Computed values

monoclinic Hf0.5Zr0.5O2 (P21/c) with uncompensated O vacancies on 1.56% of O sites, clamped to the polar phase's (111) plane at 0% biaxial strain, in its own lowest orientation, one quasi-random Hf16Zr16O63 cell by LDA (remark: not checked against measurements; the monoclinic phase is strongly distorted) => total energy relative to the ferroelectric orthorhombic (Pca2_1) film 63.3 meV per formula unit
Sc-substituted Pbca HfO2 (antipolar orthorhombic), Sc/(all cations) = 6.25%, compensating O vacancy site fraction = 1.56%, clamped to the polar phase's (111) plane at -3% biaxial strain, in its own lowest orientation, one quasi-random Hf30Sc2O63 cell by HSE06 on r2SCAN+rVV10 geometries (remark: not checked against measurements) => total energy relative to the ferroelectric orthorhombic (Pca2_1) film -25.7 meV per formula unit
antipolar orthorhombic (Pbca) HfO2 with Ce on 12.5% of the cation sites, clamped to the polar phase's (111) plane at 0% biaxial strain, in its own lowest orientation, one quasi-random Hf28Ce4O64 cell by r2SCAN+rVV10 (remark: not checked against measurements) => total energy relative to the ferroelectric orthorhombic (Pca2_1) film -8.2 meV per formula unit
polar Pca2₁ phase of Hf0.5Zr0.5O2 with 6.25 cat.% Er and compensating vacancies on 1.56% of O sites, clamped to the polar phase's (111) plane at 0% biaxial strain, in its own lowest orientation, one quasi-random Hf15Zr15Er2O63 cell by LDA (remark: not checked against measurements) => total energy relative to the ferroelectric orthorhombic (Pca2_1) film 0.0 meV per formula unit
polar Pca2₁ ZrO2 with cation-site fractions of 6.25% La and 6.25% Ta, clamped to the polar phase's (001) plane at 0% biaxial strain, in its own lowest orientation, one quasi-random Zr28La2Ta2O64 cell by PBEsol (remark: not checked against measurements) => total energy relative to the ferroelectric orthorhombic (Pca2_1) film 0.0 meV per formula unit
ferroelectric orthorhombic (Pca2_1) HfO2 with 3.12% uncompensated oxygen vacancies (per O site), clamped to the polar phase's (111) plane at 0% biaxial strain, in its own lowest orientation, Hf32O62 cell by r2SCAN+rVV10 (remark: not checked against measurements) => total energy relative to the ferroelectric orthorhombic (Pca2_1) film 0.0 meV per formula unit
monoclinic (P21/c) HfO2 with N on 3.12% of the anion sites and compensating vacancies on 1.56% of the O sites, clamped to the polar phase's (111) plane at +2% biaxial strain, in its own lowest orientation, Hf32O61N2 cell by r2SCAN (remark: not checked against measurements) => total energy relative to the ferroelectric orthorhombic (Pca2_1) film -21.7 meV per formula unit
polar Pca2₁ phase of ZrO2 with 12.5 cat.% Ti, clamped to the polar phase's (001) plane at -2% biaxial strain, in its own lowest orientation, one quasi-random Zr28Ti4O64 cell by HSE06 on r2SCAN+rVV10 geometries (remark: not checked against measurements) => total energy relative to the ferroelectric orthorhombic (Pca2_1) film -16.7 meV per formula unit
polar Pca2₁ phase of HfO2 with 6.25 cat.% La and compensating vacancies on 1.56% of O sites, clamped to the polar phase's (001) plane at -2% biaxial strain, in its own lowest orientation, one quasi-random Hf30La2O63 cell by PBEsol (remark: not checked against measurements) => total energy relative to the ferroelectric orthorhombic (Pca2_1) film -22.4 meV per formula unit
La-substituted Pbca ZrO2 (antipolar orthorhombic), La/(all cations) = 6.25%, compensating O vacancy site fraction = 1.56%, clamped to the polar phase's (111) plane at -2% biaxial strain, in its own lowest orientation, one quasi-random Zr30La2O63 cell by HSE06 on r2SCAN+rVV10 geometries (remark: not checked against measurements) => total energy relative to the ferroelectric orthorhombic (Pca2_1) film 5.2 meV per formula unit
Sn-substituted HfO2 (monoclinic, P21/c) with a Sn cation fraction of 6.25%, clamped to the polar phase's (001) plane at +2% biaxial strain, in its own lowest orientation, one quasi-random Hf30Sn2O64 cell by r2SCAN+rVV10 (remark: not checked against measurements) => total energy relative to the ferroelectric orthorhombic (Pca2_1) film -70.7 meV per formula unit
tetragonal (P42/nmc) Hf0.5Zr0.5O2 with Be on 3.12% of the cation sites and compensating vacancies on 1.56% of the O sites, clamped to the polar phase's (001) plane at 0% biaxial strain, in its own lowest orientation, one quasi-random Zr16Hf15BeO63 cell by HSE06 on r2SCAN+rVV10 geometries (remark: the same calculation in r2SCAN+rVV10 missed its lab check; the tetragonal cell is distorted, and is tetragonal only on average) => total energy relative to the ferroelectric orthorhombic (Pca2_1) film 21.8 meV per formula unit
polar orthorhombic (Pca21) HfO2 with Ce on 6.25% of the cation sites, clamped to the polar phase's (001) plane at +1% biaxial strain, in its own lowest orientation, one quasi-random Hf30Ce2O64 cell by LDA (remark: not checked against measurements) => total energy relative to the ferroelectric orthorhombic (Pca2_1) film -4.3 meV per formula unit
tetragonal P42/nmc Hf0.5Zr0.5O2 with Ga substituting 12.5% of the cation sites and charge-compensating vacancies on 3.12% of the O sites, clamped to the polar phase's (111) plane at 0% biaxial strain, in its own lowest orientation, one quasi-random Hf14Zr14Ga4O62 cell by HSE06 on r2SCAN+rVV10 geometries (remark: the same calculation in r2SCAN+rVV10 missed its lab check; the tetragonal cell is distorted, and is tetragonal only on average) => total energy relative to the ferroelectric orthorhombic (Pca2_1) film -22.9 meV per formula unit
Ti-substituted HfO2 (monoclinic, P21/c) with a Ti cation fraction of 6.25%, clamped to the polar phase's (001) plane at +2% biaxial strain, in its own lowest orientation, one quasi-random Hf30Ti2O64 cell by r2SCAN+rVV10 (remark: not checked against measurements) => total energy relative to the ferroelectric orthorhombic (Pca2_1) film -76.6 meV per formula unit
Lu-doped monoclinic ZrO2 (P21/c) with Lu on 6.25% of cation sites and charge-compensating vacancies on 1.56% of O sites, clamped to the polar phase's (001) plane at -2% biaxial strain, in its own lowest orientation, one quasi-random Zr30Lu2O63 cell by r2SCAN+rVV10 (remark: not checked against measurements) => total energy relative to the ferroelectric orthorhombic (Pca2_1) film -19.2 meV per formula unit
monoclinic HfO2 (P21/c) alloyed with La and Nb at 6.25% and 6.25% of the metal sites, respectively, clamped to the polar phase's (001) plane at -2% biaxial strain, in its own lowest orientation, one quasi-random Hf28La2Nb2O64 cell by PBEsol (remark: not checked against measurements) => total energy relative to the ferroelectric orthorhombic (Pca2_1) film -28.4 meV per formula unit
tetragonal P42/nmc ZrO2 with Zn substituting 3.12% of the cation sites and charge-compensating vacancies on 1.56% of the O sites, clamped to the polar phase's (111) plane at 0% biaxial strain, in its own lowest orientation, one quasi-random Zr31ZnO63 cell by LDA (remark: the same calculation in r2SCAN+rVV10 missed its lab check) => total energy relative to the ferroelectric orthorhombic (Pca2_1) film -2.5 meV per formula unit
polar orthorhombic (Pca21) HfO2 with Ti on 12.5% of the cation sites, clamped to the polar phase's (001) plane at 0% biaxial strain, in its own lowest orientation, one quasi-random Hf28Ti4O64 cell by PBEsol (remark: not checked against measurements) => total energy relative to the ferroelectric orthorhombic (Pca2_1) film 0.0 meV per formula unit
tetragonal P42/nmc HfO2 with Y substituting 6.25% of the cation sites and charge-compensating vacancies on 1.56% of the O sites, clamped to the polar phase's (001) plane at +1% biaxial strain, in its own lowest orientation, one quasi-random Hf30Y2O63 cell by HSE06 on r2SCAN+rVV10 geometries (remark: the same calculation in r2SCAN+rVV10 missed its lab check; the tetragonal cell is distorted, and is tetragonal only on average) => total energy relative to the ferroelectric orthorhombic (Pca2_1) film 26.8 meV per formula unit
Be-doped orthorhombic Pbcn HfO2 with 3.12% of cation sites doped and charge-compensating O vacancies on 1.56% of O sites, clamped to the polar phase's (001) plane at -2% biaxial strain, in its own lowest orientation, one quasi-random Hf31BeO63 cell by PBEsol (remark: not checked against measurements) => total energy relative to the ferroelectric orthorhombic (Pca2_1) film 27.0 meV per formula unit
antipolar orthorhombic (Pbca) Hf0.5Zr0.5O2 with Sr on 6.25% of the cation sites and compensating vacancies on 3.12% of the O sites, clamped to the polar phase's (111) plane at -2% biaxial strain, in its own lowest orientation, one quasi-random Hf15Zr15Sr2O62 cell by PBEsol (remark: not checked against measurements) => total energy relative to the ferroelectric orthorhombic (Pca2_1) film -26.2 meV per formula unit
monoclinic Hf0.5Zr0.5O2 (P21/c), clamped to the polar phase's (011) plane at +2% biaxial strain, in its own lowest orientation, one quasi-random Hf16Zr16O64 cell by r2SCAN (remark: not checked against measurements) => total energy relative to the ferroelectric orthorhombic (Pca2_1) film 26.3 meV per formula unit
tetragonal ZrO2 in P42/nmc with non-compensating O vacancies at 1.56% of the O sites, clamped to the polar phase's (001) plane at -2% biaxial strain, in its own lowest orientation, Zr32O63 cell by r2SCAN+rVV10 (remark: this method missed its lab check) => total energy relative to the ferroelectric orthorhombic (Pca2_1) film 13.3 meV per formula unit